First-principles data

Within DFT-PBEsol, trigonal NbMoAs<sub>2</sub> [P3m1] is found to have an elastic stiffness c33 of 369.2 GPa, an elastic stiffness c44 of 188.6 GPa, an isotropic Poisson ratio (VRH) of 0.253, a longitudinal sound velocity v<sub>l</sub> (polycrystalline) of 6.232 km/s, a S-wave velocity of the polycrystalline material of 3.584 km/s and a Debye temperature derived from elastic moduli of 466.1 K.
hexagonal SrMgGa<sub>4</sub> [P-6m2] was studied in hybrid DFT (HSE06), where its elastic stiffness c33 equals 45.94 GPa, its elastic stiffness c44 equals 29.73 GPa, its isotropic Poisson ratio (VRH) equals 0.250, its longitudinal sound velocity v<sub>l</sub> (polycrystalline) equals 4.065 km/s, its S-wave velocity of the polycrystalline material equals 2.348 km/s and its Debye temperature derived from elastic moduli equals 279.4 K.
tetragonal ScHf<sub>2</sub>Cu<sub>3</sub> [P4/mmm] was studied in DFT-PBEsol, where its elastic stiffness c33 equals 157.4 GPa, its elastic stiffness c44 equals 49.63 GPa, its isotropically averaged Drude plasma energy equals 4.296 eV, its Drude ħω_p (ab-plane component) equals 4.447 eV, its c-axis unscreened plasma energy equals 3.977 eV and its product of resistivity and electron mean free path, averaged over directions equals 8.858 10⁻¹⁶ Ω m².
Within DFT-PBEsol, tetragonal HfPt<sub>6</sub>Ga [P4/mmm] is found to have an elastic stiffness c33 of 348.2 GPa, an elastic stiffness c44 of 114.0 GPa, an isotropic Poisson ratio (VRH) of 0.343, a longitudinal sound velocity v<sub>l</sub> (polycrystalline) of 4.360 km/s, a S-wave velocity of the polycrystalline material of 2.134 km/s and a Debye temperature derived from elastic moduli of 287.4 K.
Within DFT-PBEsol, tetragonal ScRh<sub>2</sub>Si<sub>2</sub> [I4/mmm] is found to have an elastic stiffness c33 of 312.4 GPa, an elastic stiffness c44 of 71.39 GPa, an isotropically averaged Drude plasma energy of 4.366 eV, a Drude ħω_p (ab-plane component) of 3.763 eV, a c-axis unscreened plasma energy of 5.373 eV and a product of resistivity and electron mean free path, averaged over directions of 14.59 10⁻¹⁶ Ω m².
Within DFT-PBEsol, trigonal TiMoCN [P-3m1] is found to have an elastic stiffness c33 of 745.0 GPa, an elastic stiffness c44 of 200.2 GPa, an isotropic Poisson ratio (VRH) of 0.230, a longitudinal sound velocity v<sub>l</sub> (polycrystalline) of 9.190 km/s, a S-wave velocity of the polycrystalline material of 5.441 km/s and a Debye temperature derived from elastic moduli of 834.1 K.
MgCdPd3Si [R3m] was studied in hybrid DFT (HSE06), where its elastic stiffness c33 equals 253.9 GPa, its elastic stiffness c44 equals 40.48 GPa, its isotropic Poisson ratio (VRH) equals 0.325, its longitudinal sound velocity v<sub>l</sub> (polycrystalline) equals 4.904 km/s, its S-wave velocity of the polycrystalline material equals 2.495 km/s and its Debye temperature derived from elastic moduli equals 329.0 K.
Within DFT-PBEsol, Hf4RhZn [P4/mmm] is found to have an elastic stiffness c33 of 168.5 GPa, an elastic stiffness c44 of 87.74 GPa, an isotropic Poisson ratio (VRH) of 0.301, a longitudinal sound velocity v<sub>l</sub> (polycrystalline) of 4.103 km/s, a S-wave velocity of the polycrystalline material of 2.188 km/s and a Debye temperature derived from elastic moduli of 274.6 K.
Ti2MoCN2 [I4/mmm] was studied in DFT-PBEsol, where its elastic stiffness c33 equals 623.9 GPa, its elastic stiffness c44 equals 143.9 GPa, its isotropic Poisson ratio (VRH) equals 0.253, its longitudinal sound velocity v<sub>l</sub> (polycrystalline) equals 9.194 km/s, its S-wave velocity of the polycrystalline material equals 5.290 km/s and its Debye temperature derived from elastic moduli equals 822.1 K.
Ca2TeCl2 [P-3m1] was studied in WC, where its elastic stiffness c33 equals 38.11 GPa, its elastic stiffness c44 equals 30.53 GPa, its isotropic Poisson ratio (VRH) equals 0.316, its longitudinal sound velocity v<sub>l</sub> (polycrystalline) equals 4.213 km/s, its S-wave velocity of the polycrystalline material equals 2.185 km/s and its Debye temperature derived from elastic moduli equals 242.2 K.
tetragonal HfTi<sub>5</sub>C<sub>3</sub>N<sub>3</sub> [P4mm] was studied in DFT-PBEsol, where its elastic stiffness c33 equals 590.0 GPa, its elastic stiffness c44 equals 186.8 GPa, its isotropic Poisson ratio (VRH) equals 0.210, its longitudinal sound velocity v<sub>l</sub> (polycrystalline) equals 8.879 km/s, its S-wave velocity of the polycrystalline material equals 5.381 km/s and its Debye temperature derived from elastic moduli equals 821.0 K.
rhombohedral Ca<sub>2</sub>LaBiO<sub>6</sub> [R-3] was studied in HISS, where its elastic stiffness c33 equals 182.1 GPa, its elastic stiffness c44 equals 62.43 GPa, its isotropic Poisson ratio (VRH) equals 0.281, its longitudinal sound velocity v<sub>l</sub> (polycrystalline) equals 6.048 km/s, its S-wave velocity of the polycrystalline material equals 3.338 km/s and its Debye temperature derived from elastic moduli equals 448.3 K.